corundum-type Ga<sub>2</sub>O<sub>3</sub>, substitutional carbon on the oxygen site, defect charge +4, off-center C resembling an interstitial next to a vacancy, scattering by free carriers excluded, 1e20 defects per cm³, mean over crystal directions by PBEsol (partly with r2SCAN force constants) + T-matrix and Boltzmann transport (remark: the same calculation in r2SCAN missed its lab check on dopants that give free carriers) → lattice thermal conductivity at 300 K with defect scattering from the mass difference only 15.2 W/(m·K)